crystal; symmetry; case; functional; remark; result
YZrCu2Ga2; P-6m2; -; BEEF-vdW; -; cell volume per atom 18.3 Å³ per atom
rhombohedral MgZn6Te7; R3m; -; r²SCAN; -; electron effective mass 0.12 m0
monoclinic PdTe2Se3; Pm; -; PET-OMAD-S (machine-learned potential); -; cell volume per atom 24.0 Å³ per atom
Zn5Ge; C2/m; -; vdW-DF3-opt1; doubtful: it includes the strain energy of another functional's geometry; heat of formation 0.09 eV/atom
TaAg2Cu3; P4mm; at 4 GPa; TM; -; theoretical energy gap 0.00 eV
Mg2AuAg; P4/mmm; -; r²SCAN; -; "300 K lattice-scattering resistivity in the basal plane 5.011 μΩ·cm; c-axis electron-phonon resistivity at 300 K 5.088 μΩ·cm; EPC constant λ 0.298; average distance an electron travels between collisions at 300 K 20.02 nm"
trigonal Cu2Sn3; P-3m1; -; r²SCAN+SOC; -; heat of formation 0.17 eV/atom
tetragonal Y3NbRu4; P4/mmm; -; LAK; -; cell volume per atom 19.6 Å³ per atom